Calculated properties

[DFT-HSE06] MgMnSn (space group P4/nmm): bulk modulus = 52 GPa
[DFT-PBEsol] NbIrSi (space group F-43m): bulk modulus = 220 GPa
[DFT-HSE06] HfTiAl4 (space group F-43m): bulk modulus = 123 GPa
[DFT-PBEsol] Cs2ZrCl6 (space group P-3m1): bulk modulus = 13 GPa
[PET-OMat-S (machine-learned potential)] ZrNbAs (space group I4/mmm): bulk modulus = 150 GPa
[SevenNet-0 (machine-learned potential)] ScHfS (space group P4/nmm): bulk modulus = 96 GPa
[HISS] MgZrZn (space group P4/nmm): bulk modulus = 66 GPa
[PET-OMAD-S (machine-learned potential)] TaW7 (space group P4/mmm): bulk modulus = 279 GPa
[DFT-PBEsol] Ta2MoCB2 (space group Pm): bulk modulus = 282 GPa
[DFT-PBEsol] Cd4HgZnSe6 (space group P3m1): bulk modulus = 53 GPa
[MACE-MPA-0+D3(BJ) (machine-learned potential)] Ba3SrO8 (space group Immm): bulk modulus = 86 GPa
[DFT-PBEsol] Cd3Zn3S5Se (space group P3m1): bulk modulus = 66 GPa
[PET-OMat-S (machine-learned potential)] Hf2TaVC4 (space group Cmmm): bulk modulus = 250 GPa
[DFT-PBEsol] IrNiCuAl (space group F-43m): bulk modulus = 218 GPa
[SevenNet-l3i5 (machine-learned potential)] tetragonal LaSeF: bulk modulus = 86 GPa
[PET-OMat-S (machine-learned potential)] TiAu2Al (space group P6_3/mmc): bulk modulus = 133 GPa
[DFT-PBEsol] NaAg3ZrTe4 (space group P-43m): bulk modulus = 33 GPa
[optB88-vdW] STe2 (space group Fmmm): bulk modulus = 47 GPa
[MACE-MPA-0 (machine-learned potential)] Hf2TiNbN4 (space group P3m1): bulk modulus = 286 GPa
[DFT-PBEsol] CaPtN (space group P42/mmc): bulk modulus = 118 GPa
[DFT-r2SCAN] Ti2RhPtSi2 (space group P-6m2): bulk modulus = 199 GPa
[DFT-PBEsol] NiPtAu8 (space group P4/m): bulk modulus = 189 GPa
[DFT-PBEsol] Ti3InO (space group Cmmm): bulk modulus = 138 GPa
[PET-MAD-S 1.6 (machine-learned potential)] SrAl2C2 (space group P-3m1): bulk modulus = 114 GPa
[PET-OMAD-S (machine-learned potential)] Al6P5As (space group P-4m2): bulk modulus = 80 GPa
[DFT-r2SCAN] AlAs (space group P4_2/mnm): bulk modulus = 70 GPa; vs experiment: AlAs (zincblende, F-43m): bulk modulus = 77 GPa
[PET-OMAD-S (machine-learned potential)] TiMoSiGe (space group Pmm2): bulk modulus = 144 GPa
[DFT-PBEsol] YIrP (space group P-62m): bulk modulus = 177 GPa
[DFT-PBEsol] Hg4Se3Te (space group Pmm2): bulk modulus = 49 GPa
[DFT-PBEsol] Zr3TiZn2N2 (space group Pm): bulk modulus = 140 GPa
[MACE-MPA-0 (machine-learned potential)] YScPt4Zn6 (space group Immm): bulk modulus = 119 GPa
[PET-OMat-S+D3(BJ) (machine-learned potential)] CsRbLi3Br5 (space group Cm): bulk modulus = 18 GPa